[PBEsol] single Co adatom on Ta(110) covered by one pseudomorphic W layer (remark: the same calculation in r2SCAN+rVV10 missed its lab check on metal adatoms; the added element's arrangement is assumed): adsorption energy referenced to the isolated gas-phase atom (negative if bound) = -5.285 eV
[rev-vdW-DF2] Ni(acac) adsorbed on Ni/Si-terminated NiSi(010) (axes b < a < c), acac: acetylacetonate (remark: this method missed its lab check): formation energy w.r.t. Ni(s) + CH4(g) + H2O(g) + H2(g) = 3.43 eV
[scalar-relativistic CCSD(T)] an isolated pair of neutral H and Hf atoms, lowest electronic state found, relative to the separate atoms (remark: not checked against measurements; lacks spin-orbit coupling, which matters here): interaction energy at a separation of 0.45 Å = 170.5 eV, interaction energy at a separation of 0.5 Å = 125.6 eV, interaction energy at a separation of 0.6 Å = 70.52 eV, interaction energy at a separation of 0.7 Å = 41.11 eV, interaction energy at a separation of 0.8 Å = 24.56 eV, interaction energy at a separation of 0.9 Å = 14.70 eV
[r2SCAN + a Boltzmann size-effect model] delta-Pd2Al3 (space group P-3m1), (10-10) top surface, current along [-12-10], single crystal with fully diffuse surfaces (remark: not checked against measurements; its bulk resistivity comes from a calculation that missed its lab check): thin-film resistivity at 295 K and 5 nm thickness = 18.6 μΩ-cm, thin-film resistivity at 295 K and 10 nm thickness = 12.6 μΩ-cm, thin-film resistivity at 295 K and 20 nm thickness = 9.15 μΩ-cm